Computed values

Q: What does r²SCAN+rVV10 give for BaI₂ (100) (Pnma) deposited on SrO (100) (Fm3̄m)?
A: The ideal work of separation is 0.202 J m⁻², the shortest interfacial contact distance is 3.51 Å and the interfacial dipole shift is -0.0226 eV.

Q: What does r²SCAN+rVV10 give for KLaO₂ (101̄4) (R3̄m) deposited on ZnS (110) (F4̄3m), lattice match 2?
A: The ideal work of separation is 0.657 J m⁻², the shortest interfacial contact distance is 1.94 Å and the interfacial dipole shift is -2.80 eV.

Q: What does r²SCAN+rVV10 with HSE06 band edges give for the AlN (112̄0) (P6₃mc)/AlInN₂ (010) (Pmc2₁) [wurtzite (10-10)] heterojunction?
A: The valence band offset (AlN relative to AlInN₂) is -0.929 eV and the conduction band offset (AlN relative to AlInN₂) is 2.20 eV.

Task: estimate the r²SCAN+rVV10 result for B₁₃C₂ (0001) (R3̄m) deposited on La (0001) (P6₃/mmc), lattice match 2.
Answer: ideal work of separation 4.01 J m⁻², shortest interfacial contact distance 2.52 Å and work function of B₁₃C₂ minus that of La 1.78 eV

Q: What does r²SCAN+rVV10 with HSE06 band edges give for P42/mnm IrO2(100) on P42/mnm TiO2(110), fit 2 (remark: this method failed a lab check: a barrier's change between two metals on one substrate)?
A: The Schottky barrier Φn is 0.620 eV and the Schottky barrier Φp is 2.75 eV.

Q: What does r²SCAN+rVV10 with HSE06 band edges give for the AlN (101̄0) (P6₃mc)/GdNbO₄ (110) (C2/c) heterojunction, lattice match 2 (remark: 4f levels left out)?
A: The valence band offset (AlN relative to GdNbO₄) is 1.21 eV and the conduction band offset (AlN relative to GdNbO₄) is 1.66 eV.

Q: What does r²SCAN+rVV10 give for SrSn (001) (Cmcm) deposited on CaWO₄ (101) (I4₁/a) (remark: this method failed a lab check: work of separation)?
A: The ideal work of separation is 1.10 J m⁻².

Task: estimate the an optimally tuned hybrid (PBE-based, with a spin-orbit correction) result for the silver copper aluminum telluride AgCuAl₂Te₄ (I4̄, #82).
Answer: offset of the lowest direct gap above the band gap, calculated with the optimally tuned hybrid 0.00 eV

Task: estimate the r²SCAN result for Au on InAlAs2(110).
Answer: interface energy per unit area 0.436 J m⁻²

Q: What does r²SCAN+rVV10 give for CoSi₂ (111) (Fm3̄m) deposited on Mo (111) (Im3̄m)?
A: The ideal work of separation is 3.94 J m⁻², the shortest interfacial contact distance is 2.32 Å and the work function of CoSi₂ minus that of Mo is 1.15 eV.

Task: estimate the r²SCAN+rVV10 result for Ag₂F (101̄0) (P3̄m1) deposited on CaZrO₃ (010) (Pnma).
Answer: shortest interfacial contact distance 2.17 Å and interfacial dipole shift 0.0480 eV

Q: What does r²SCAN+rVV10 give for GdSb (100) (Fm3̄m) deposited on W (100) (Im3̄m)?
A: The ideal work of separation is 3.75 J m⁻², the shortest interfacial contact distance is 2.89 Å and the work function of GdSb minus that of W is -0.386 eV.